At the HSE06 on r2SCAN geometries level, a Zn atom (neighbours O at 1.87, 2.00 and 2.12 Å; H at 1.64 Å; nearest metal Ga at 2.95 Å; 1.64 Å from the defect) at interstitial H (charge -1; as H on metal; nearest metals Zn at 1.6 Å, In at 2.1 Å, Ga at 2.3 Å, Ga at 2.9 Å and Ga at 3.0 Å) in amorphous InGaZnO4 (cooled at 270 K/ps) (remark: such values missed their lab check; a learned potential made the glass; usually not the lowest form at this charge) shows a ⁶⁷Zn NMR quadrupolar coupling parameter C_Q of 26.0 MHz and an EFG asymmetry parameter η of 0.70.
According to DFT-r2SCAN, a Zn atom (neighbours O at 2.02, 2.10, 2.15 and 2.27 Å; H at 1.69 Å; nearest metal In at 3.01 Å; 1.69 Å from the defect) at an O vacancy holding two H (charge 0; as two H on metals; the missing O was bonded to 1 In and 3 Zn; nearest metals Zn at 1.8 Å, In at 2.1 Å, Zn at 2.1 Å, Zn at 2.6 Å and Zn at 3.5 Å) in amorphous In-Ga-Zn oxide (In:Ga:Zn = 1:1:2) (remark: such values missed their lab check; a learned potential made the glass) has a ⁶⁷Zn NMR quadrupolar coupling parameter C_Q of -12.6 MHz and an EFG asymmetry parameter η of 0.19.
According to LAK on r2SCAN geometries, a Zn atom (bonded to 4 O; 2.43 Å from the defect) at an O vacancy (charge +2; the missing O was bonded to 1 In and 3 Zn; nearest metals Zn at 2.1 Å, In at 2.2 Å, Zn at 2.3 Å, Zn at 2.4 Å and In at 3.4 Å) in amorphous ternary oxide containing indium and zinc in a mole ratio of 1 to 3 (remark: such values missed their lab check; a learned potential made the glass; includes a lasting rearrangement of the glass) has a ⁶⁷Zn NMR quadrupolar coupling parameter C_Q of 33.2 MHz.
At the HSE06 on r2SCAN geometries level, a Zn atom (bonded to 3 O; to 4 O without the defect; 2.34 Å from the defect) at an O vacancy (charge 0; the missing O was bonded to 1 Ga and 3 Zn; nearest metals Zn at 1.5 Å, Ga at 1.5 Å, Zn at 2.0 Å, Zn at 2.3 Å and Zn at 3.4 Å) in amorphous In-Ga-Zn oxide (In:Ga:Zn = 1:3:6) (remark: such values missed their lab check; a learned potential made the glass) shows a ⁶⁷Zn NMR quadrupolar coupling parameter C_Q of 54.4 MHz.
At the LAK on r2SCAN geometries level, a Zn atom (bonded to 4 O; 3.45 Å from the defect) at interstitial H (charge -1; as a hydroxyl; nearest metals Zn at 2.5 Å, In at 2.7 Å, Ga at 2.8 Å, In at 2.8 Å and In at 3.0 Å) in amorphous In-Ga-Zn oxide (In:Ga:Zn = 1:3:2) (remark: such values missed their lab check; a learned potential made the glass; metals trap two of the electrons, and in HSE06 such forms are almost never as stable as charge +1; includes a lasting rearrangement of the glass) shows a ⁶⁷Zn NMR quadrupolar coupling parameter C_Q of -30.5 MHz.
According to LAK on r2SCAN geometries, a Zn atom (bonded to 4 O; 3.75 Å from the defect) at interstitial H (charge -1; as H on metal; nearest metals Zn at 1.7 Å, In at 1.9 Å, Zn at 2.5 Å, In at 2.9 Å and Zn at 3.2 Å) in amorphous multicomponent oxide with In, Ga and Zn cations in a mole ratio of 1:1:4 (remark: such values missed their lab check; a learned potential made the glass; usually not the lowest form at this charge) has a ⁶⁷Zn NMR quadrupolar coupling parameter C_Q of 11.8 MHz.
According to DFT-r2SCAN, a Zn atom (bonded to 5 O; to 4 O without the defect; 3.12 Å from the defect) at an O vacancy holding one H (charge -1; as H on metal; the missing O was bonded to 3 In and 1 Zn; nearest metals In at 1.7 Å, In at 2.3 Å, In at 2.5 Å, In at 2.5 Å and Zn at 3.5 Å) in amorphous In-Zn oxide (In:Zn = 1:1) (remark: such values missed their lab check; a learned potential made the glass; it may ionize in a larger cell; metals trap two of the electrons, and in HSE06 such forms are almost never as stable as charge +1) has a ⁶⁷Zn NMR quadrupolar coupling parameter C_Q of -18.5 MHz and an EFG asymmetry parameter η of 0.55.
At the HSE06 on r2SCAN geometries level, a Zn atom (bonded to 4 O at 1.94 to 2.10 Å) in amorphous multicomponent oxide with In, Ga and Zn cations in a mole ratio of 3:1:2 (sample 4, generated by quenching, no defect introduced) (remark: such values missed their lab check; a learned potential made the glass) shows a ⁶⁷Zn NMR quadrupolar coupling parameter C_Q of 16.4 MHz.